{"formula": "rhombohedral MgVCl6", "sg": "R-3", "case": "using the MgCrCl6 cell parameters", "xc": "r²SCAN+SOC", "magnetic moment [μB/atom]": 0.12}